When Ru at the Ir(111)/TaN(0001) coincidence interface with N-terminated WC-type TaN (one impurity atom per 1.02 nm², near-coincidence match of 16:13 surface cells, in-plane rotation 13.9°, misfit accommodated by straining TaN 2.7% and 2.7%) is calculated with DFT (PBEsol) (remark: the same calculation in r2SCAN missed its lab check; an idealized interface, with no sites tried inside the TaN; the fracture surfaces are metastable), the solute-induced change in the work of separation per solute atom in the Rice-Wang model, solute on the Ir side after fracture (negative = embrittling) is 0.00 eV.

When tungsten on Ru sites in the RuAl(110) / N-terminated TiN(111) coincidence interface (one impurity atom per 1.64 nm², near-coincidence match of 13:21 surface cells, in-plane rotation 11.3°, misfit accommodated by straining TiN 1.7% and -1.2%) is calculated with DFT (r2SCAN) (remark: this method missed its lab check; an idealized interface, with no sites tried inside the TiN; the host has moments that may be an artifact), the Rice-Wang change in work of separation per solute atom, solute on the TiN fracture surface (negative if embrittling) is -0.07 eV and the change in ideal work of separation per unit area on solute segregation, solute remaining on the TiN surface is -0.01 J/m².

When In at the (11-22)[1-100] symmetric tilt grain boundary of hcp Ru (solute coverage of one atom per 0.95 nm²) is calculated with DFT (r2SCAN) (remark: only its sign was checked against measurements; the host has moments that may be an artifact), the Rice-Wang strengthening energy per solute atom (positive = strengthening, negative = embrittling), solute in its most stable site on either fracture surface is -2.14 eV and the work of separation with solute minus that without, per area (solute at the most stable site of either fracture surface) is -0.36 J/m².

When Co substituting for Al at the coincidence interface of Al-terminated θ-CuAl2(001) with TiN(001) (one solute atom per 0.72 nm², matched at 1:4 surface cells, rotated by 0°, TiN strained by 0.3% and 0.3%) is calculated with DFT (PBEsol) (remark: the same calculation in r2SCAN missed its lab check; an idealized interface, with no sites tried inside the TiN), the Rice-Wang change in work of separation per solute atom, solute on the TiN fracture surface (negative if embrittling) is 3.91 eV.